Computed values

Calculations on PH₄I (P4/nmm, tetragonal) with r2SCAN+rVV10 yield an electron occupation of the 3p subshell per phosphorus atom of 3.1, an electron occupation of the 1s subshell per hydrogen atom of 0.7, a normalized first moment of the occupied H 1s projected density of states about the VBM of -5.82 eV, an electron occupation of the 5p subshell per iodine atom of 5.7 and a normalized first moment of the occupied I 5p projected density of states about the VBM of -0.62 eV.
With r2SCAN, we obtain for BaCaAu4In2 (R-3m) a compression modulus of 51 GPa.
Calculations on Al₄ZnZr₅ (P4/mmm, tetragonal) with r2SCAN yield an electron occupation of the 4d subshell per zirconium atom of 3.3, a centroid of the occupied Zr 4d PDOS (EF = 0) of -1.75 eV, an electron occupation of the 3d subshell per zinc atom of 9.9, a centroid of the occupied Zn 3d PDOS (EF = 0) of -7.24 eV, an electron occupation of the 3p subshell per aluminum atom of 2.2 and a centroid of the occupied Al 3p PDOS (EF = 0) of -2.68 eV.
With r2SCAN+rVV10, we obtain for CrNiTe₄ (C2/m, monoclinic) a nearest-neighbour Ni–Te distance of 2.59 Å and a nearest-neighbour Cr–Te distance of 2.68 Å.
Calculations on Al₂AgY (R3̄m, rhombohedral) with r2SCAN yield an interband contribution to ε2 at 0.5 eV of 84, an interband contribution to ε2 at 0.75 eV of 41, an interband contribution to ε2 at 1 eV of 24, an interband contribution to ε2 at 1.25 eV of 20, an interband contribution to ε2 at 1.5 eV of 19 and an interband contribution to ε2 at 2 eV of 19.
Calculations on Au₂Pd₆Fe (C2/m, monoclinic) with r2SCAN yield a worst-axis ρ0λ of 17.8 ×10⁻¹⁶ Ω m² and a spin polarization of the current of 55 %.
Calculations on Ca4NiAg (C2/c) with r2SCAN yield a DOS at the Fermi level of 0.57 per eV per atom.
With r2SCAN+rVV10, we obtain for CrMnS₄ (P2/m, monoclinic) an unscreened Drude plasma energy of 2.58 eV, a smallest principal Drude plasma energy ħω_p of 2.31 eV, an energy of the lowest plasmon mode of 7.06 eV, a percentage of solar radiation absorbed by an opaque slab of 61 %, a visible light transmission (VLT) through a 10 nm film of 41 % and a spectral width of the hyperbolic regime of 0.00 eV.
Calculations on SrCa2Rh3O8 (R3m) with r2SCAN yield a nearest-neighbour Rh–O distance of 2.02 Å, a nearest-neighbour Ca–O distance of 2.20 Å and a nearest-neighbour Sr–O distance of 2.28 Å.
With r2SCAN, we obtain for VTl₂LiO₄ (Cmc2₁, orthorhombic) an average volume per atom of 17 Å³/atom.
With r2SCAN, we obtain for Ga₂Ca₃Si₄ (C2/m, monoclinic) a wavelength at the reflectance minimum of 560 nm and a reflectivity at the bottom of the spectral dip of 27 %.
Calculations on UCd₂MgO₆ (P2₁/c, monoclinic) with r2SCAN yield a calculated minimum direct band gap with spin-orbit coupling of 1.77 eV.
With r2SCAN, we obtain for HoTc2 (P63/mmc) a NN Tc–Tc separation of 2.59 Å and a nearest-neighbour Ho–Tc distance of 3.12 Å.
Calculations on AuPdCaSr (F4̄3m, cubic) with r2SCAN yield a lightness in the CIE L*a*b* color space of 82, a CIE 1976 a* coordinate of 0.00, a CIELAB b* (+ yellow, − blue) of 7 and a C* of 7.
Calculations on PdZr₂C (Cmcm, orthorhombic) with r2SCAN yield a reflectivity (450 nm) of 45 %, a reflectivity (550 nm) of 44 %, a reflectivity (633 nm) of 54 % and a reflectivity (650 nm) of 53 %.
With r2SCAN+rVV10, we obtain for Rb2GeTe2Se (C2/m) a formation energy per atom of -0.8 eV atom⁻¹.
Calculations on AgNiSe2 (R-3m) with r2SCAN yield a magnetic moment at the Ni site of 0.91 μ_B.
Calculations on NbIBr3 (Immm) with r2SCAN+rVV10 yield a distance to the convex hull of 4 meV atom⁻¹, a cohesive energy per atom of 3.48 eV atom⁻¹, a ρ_calc of 4.93 g/cm³ and a formation energy E_f calculated with spin–orbit coupling (SOC) of -0.936 eV atom⁻¹.
With HSE06, we obtain for Am₂KFr₂Si₄O₁₄ (Cmmm, orthorhombic) a calculated Eg of 0.0 eV.
With r2SCAN+rVV10, we obtain for U₃Cs₂S₈ (C2/m, monoclinic) a me* along b of 0.38 mₑ.
Calculations on Ca₅Sb₃ (P6₃/mcm, hexagonal) with r2SCAN+rVV10 yield a formation energy per atom of -1.2 eV atom⁻¹.
Calculations on VMo2Si (P42/mmc) with r2SCAN yield a worst-axis ρ0λ of 13.5 ×10⁻¹⁶ Ω m².
Calculations on KCs₂Br₃ (P3̄m1, trigonal) with r2SCAN yield a r2SCAN band gap without spin-orbit coupling of 4.96 eV.
Calculations on Na3Cd2NpS6 (C2/m) with r2SCAN yield an electron effective mass along the a axis of 2.7 mₑ, a me* along b of 6.4 mₑ and an effective electron mass along c* of 12 mₑ.